Crystal & Space group & Method & Result \\
\hline
hexagonal CuPd$_{2}$ & P6$_{3}$/mmc & r2SCAN & CIELAB lightness 82; colour parameter a* 2; b* 2; C*$_{ab}$ 3 \\
monoclinic NbCeO$_{4}$I & C2/m & r2SCAN & number of 5d electrons per cerium atom in filled states 1.3; occupied Ce 5d band center relative to the Fermi level -4.51 eV; number of 4f electrons per cerium atom in filled states 1.0; occupied Ce 4f band center relative to the Fermi level -1.80 eV; number of 4d electrons per niobium atom in filled states 2.6; occupied Nb 4d band center relative to the Fermi level -5.06 eV \\